First-principles data

MACE-MPA-0 (machine-learned potential) predicts that Ni2S3 (R-3, rhombohedral) has an isotropic shear modulus μ (Hill approximation) of 32.26 GPa, an aggregate Young's modulus Y (VRH) of 85.61 GPa, an elastic constant C11 of 150.4 GPa, an elastic constant C12 of 68.42 GPa, an elastic constant C13 of 54.35 GPa and an elastic constant C33 of 103.8 GPa.

PET-OMat-S (machine-learned potential) predicts that MnRu3Ga4 (P4/mmm, tetragonal) has an isotropic shear modulus μ (Hill approximation) of 63.48 GPa, an aggregate Young's modulus Y (VRH) of 166.5 GPa, an elastic constant C11 of 213.0 GPa, an elastic constant C12 of 98.50 GPa, an elastic constant C13 of 121.3 GPa and an elastic constant C33 of 220.6 GPa.

MACE-MPA-0 (machine-learned potential) predicts that Pb3Hg3SeTe5 (Cm, monoclinic) has an isotropic shear modulus μ (Hill approximation) of 6.02 GPa, an aggregate Young's modulus Y (VRH) of 16.62 GPa, an isotropic Poisson ratio (VRH) of 0.381, a polycrystalline longitudinal elastic wave velocity vl of 2.096 km/s, a transverse acoustic velocity vT in polycrystalline form of 0.918 km/s and an elastic Debye temperature θD of 92.12 K.

r2SCAN predicts that TaIrCo4 (F-43m) (remark: doubtful) has an isotropic shear modulus μ (Hill approximation) of 93.14 GPa, an aggregate Young's modulus Y (VRH) of 248.6 GPa, an elastic constant C11 of 371.5 GPa, an elastic constant C12 of 189.7 GPa, an elastic constant C44 of 94.64 GPa and a M_orb for the most magnetic atomic species of 0.069 Bohr magnetons.

LDA gives Sc5Co4In (P4/mmm) (remark: doubtful) an isotropic shear modulus μ (Hill approximation) of 52.94 GPa, an aggregate Young's modulus Y (VRH) of 138.3 GPa, an elastic constant C11 of 207.1 GPa, an elastic constant C12 of 75.45 GPa, an elastic constant C13 of 83.77 GPa and an elastic constant C33 of 172.0 GPa.

MACE-MPA-0 (machine-learned potential) gives Co4PtNi3 (C2/m) an isotropic shear modulus μ (Hill approximation) of 100.1 GPa, an aggregate Young's modulus Y (VRH) of 258.7 GPa, an isotropic Poisson ratio (VRH) of 0.292, a polycrystalline longitudinal elastic wave velocity vl of 5.634 km/s, a transverse acoustic velocity vT in polycrystalline form of 3.051 km/s and an elastic Debye temperature θD of 446.3 K.

PET-OMat-S (machine-learned potential) predicts that Nb6V7 (R-3m) has an isotropic shear modulus μ (Hill approximation) of 46.01 GPa, an aggregate Young's modulus Y (VRH) of 126.4 GPa, an elastic constant C11 of 215.3 GPa, an elastic constant C12 of 129.7 GPa, an elastic constant C13 of 140.8 GPa and an elastic constant C33 of 250.8 GPa.

PET-OMat-S (machine-learned potential) predicts that BaCuZn2 (Cmcm, orthorhombic) has an isotropic shear modulus μ (Hill approximation) of 16.62 GPa, an aggregate Young's modulus Y (VRH) of 43.86 GPa, an isotropic Poisson ratio (VRH) of 0.320, a polycrystalline longitudinal elastic wave velocity vl of 3.257 km/s, a transverse acoustic velocity vT in polycrystalline form of 1.677 km/s and an elastic Debye temperature θD of 195.8 K.

MACE-MPA-0 (machine-learned potential) gives Sn2InTe4 (P2/m) an isotropic shear modulus μ (Hill approximation) of 12.12 GPa, an aggregate Young's modulus Y (VRH) of 30.83 GPa, an isotropic Poisson ratio (VRH) of 0.272, a polycrystalline longitudinal elastic wave velocity vl of 2.526 km/s, a transverse acoustic velocity vT in polycrystalline form of 1.414 km/s and an elastic Debye temperature θD of 145.0 K.

MACE-MPA-0 (machine-learned potential) gives PtCoAl (P6_3/mmc, hexagonal) an isotropic shear modulus μ (Hill approximation) of 73.72 GPa, an aggregate Young's modulus Y (VRH) of 198.8 GPa, an energy difference ΔE with respect to the C2/m phase of 58.93 meV atom⁻¹, an isotropic Poisson ratio (VRH) of 0.348, a polycrystalline longitudinal elastic wave velocity vl of 5.214 km/s and a transverse acoustic velocity vT in polycrystalline form of 2.516 km/s.

SevenNet-0 (machine-learned potential) predicts that La2Si2O7 (P2_1, monoclinic) has an isotropic shear modulus μ (Hill approximation) of 63.58 GPa, an aggregate Young's modulus Y (VRH) of 157.1 GPa, an isotropic Poisson ratio (VRH) of 0.236, a polycrystalline longitudinal elastic wave velocity vl of 5.663 km/s, a transverse acoustic velocity vT in polycrystalline form of 3.331 km/s and an elastic Debye temperature θD of 483.5 K.

PET-OMat-S (machine-learned potential) gives SrAuCu4 (P-6m2) an isotropic shear modulus μ (Hill approximation) of 30.77 GPa, an aggregate Young's modulus Y (VRH) of 82.21 GPa, an elastic constant C11 of 110.7 GPa, an elastic constant C12 of 56.36 GPa, an elastic constant C13 of 70.79 GPa and an elastic constant C33 of 148.3 GPa.

MACE-MPA-0 (machine-learned potential) predicts that Pb2LaNbO6 (C2/m, monoclinic) has an isotropic shear modulus μ (Hill approximation) of 38.07 GPa, an aggregate Young's modulus Y (VRH) of 101.0 GPa, an isotropic Poisson ratio (VRH) of 0.327, a polycrystalline longitudinal elastic wave velocity vl of 4.369 km/s, a transverse acoustic velocity vT in polycrystalline form of 2.217 km/s and an elastic Debye temperature θD of 294.1 K.

MACE-MPA-0+D3(BJ) (machine-learned potential) gives ordered Cd0.5Hg0.5S0.25Te0.75 (P3m1, trigonal) an isotropic shear modulus μ (Hill approximation) of 11.52 GPa, an aggregate Young's modulus Y (VRH) of 31.60 GPa, an elastic constant C11 of 59.84 GPa, an elastic constant C12 of 37.35 GPa, an elastic constant C13 of 27.35 GPa and an elastic constant C33 of 65.91 GPa.

PET-OMAD-S (machine-learned potential) predicts that Mg2RuIn (P6_3/mmc, hexagonal) has an isotropic shear modulus μ (Hill approximation) of 29.45 GPa, an aggregate Young's modulus Y (VRH) of 79.00 GPa, an elastic constant C11 of 146.8 GPa, an elastic constant C12 of 100.6 GPa, an elastic constant C13 of 41.69 GPa and an elastic constant C33 of 113.2 GPa.

SevenNet-l3i5 (machine-learned potential) gives KZnCl3 (Pm-3m, cubic) an isotropic shear modulus μ (Hill approximation) of 16.39 GPa, an aggregate Young's modulus Y (VRH) of 42.45 GPa, an elastic constant C11 of 52.25 GPa, an elastic constant C12 of 25.62 GPa, an elastic constant C44 of 18.83 GPa and an isotropic Poisson ratio (VRH) of 0.295.

MACE-MPA-0 (machine-learned potential) predicts that MnCoBi3 (Cmmm, orthorhombic) has an isotropic shear modulus μ (Hill approximation) of 13.96 GPa, an aggregate Young's modulus Y (VRH) of 37.85 GPa, an isotropic Poisson ratio (VRH) of 0.356, a polycrystalline longitudinal elastic wave velocity vl of 2.490 km/s, a transverse acoustic velocity vT in polycrystalline form of 1.178 km/s and an elastic Debye temperature θD of 135.9 K.

SevenNet-0 (machine-learned potential) predicts that V4Mo3Ir (P4/mmm, tetragonal) has an isotropic shear modulus μ (Hill approximation) of 39.15 GPa, an aggregate Young's modulus Y (VRH) of 111.8 GPa, an elastic constant C11 of 332.0 GPa, an elastic constant C12 of 218.6 GPa, an elastic constant C13 of 216.6 GPa and an elastic constant C33 of 333.5 GPa.

SevenNet-0 (machine-learned potential) gives Cu7Pb (Fm-3m) an isotropic shear modulus μ (Hill approximation) of 26.85 GPa, an aggregate Young's modulus Y (VRH) of 74.19 GPa, an elastic constant C11 of 124.5 GPa, an elastic constant C12 of 94.07 GPa, an elastic constant C44 of 39.24 GPa and an isotropic Poisson ratio (VRH) of 0.381.

MACE-MPA-0 (machine-learned potential) predicts that Ba2ZrPbO6 (P4/mmm, tetragonal) has an isotropic shear modulus μ (Hill approximation) of 64.82 GPa, an aggregate Young's modulus Y (VRH) of 164.6 GPa, an elastic constant C11 of 223.3 GPa, an elastic constant C12 of 66.90 GPa, an elastic constant C13 of 67.65 GPa and an elastic constant C33 of 220.8 GPa.

SevenNet-0 (machine-learned potential) predicts that Mg2ZrMnN4 (P2/m, monoclinic) has an isotropic shear modulus μ (Hill approximation) of 83.44 GPa, an aggregate Young's modulus Y (VRH) of 217.0 GPa, an isotropic Poisson ratio (VRH) of 0.301, a polycrystalline longitudinal elastic wave velocity vl of 7.711 km/s, a transverse acoustic velocity vT in polycrystalline form of 4.117 km/s and an elastic Debye temperature θD of 623.8 K.

MACE-MPA-0 (machine-learned potential) predicts that Fe3Ni2 (R-3m, rhombohedral) has an isotropic shear modulus μ (Hill approximation) of 37.68 GPa, an aggregate Young's modulus Y (VRH) of 104.6 GPa, an isotropic Poisson ratio (VRH) of 0.388, a polycrystalline longitudinal elastic wave velocity vl of 5.041 km/s, a transverse acoustic velocity vT in polycrystalline form of 2.155 km/s and an elastic Debye temperature θD of 319.7 K. Measurements on Fe0.60Ni0.40 (alloy, Fm-3m) find a shear modulus of 72 GPa (paramagnetic-state modulus).

PET-OMat-S (machine-learned potential) predicts that Li2PbGeS3Se (Cc, monoclinic) has an isotropic shear modulus μ (Hill approximation) of 17.46 GPa, an aggregate Young's modulus Y (VRH) of 41.97 GPa, a Γ-point frequency of the computational cell's topmost phonon branch of 377.6 cm-1, an energy difference ΔE with respect to the Cm arrangement having 50% dissimilar-atom pairs of 1.081 meV atom⁻¹, an isotropic Poisson ratio (VRH) of 0.202 and a polycrystalline longitudinal elastic wave velocity vl of 3.277 km/s.

EAM (force field) predicts that Fe4PtPdNi2 (Cmmm) has an isotropic shear modulus μ (Hill approximation) of 36.45 GPa, an aggregate Young's modulus Y (VRH) of 100.8 GPa, an isotropic Poisson ratio (VRH) of 0.383, a polycrystalline longitudinal elastic wave velocity vl of 4.179 km/s, a transverse acoustic velocity vT in polycrystalline form of 1.819 km/s and an elastic Debye temperature θD of 266.4 K.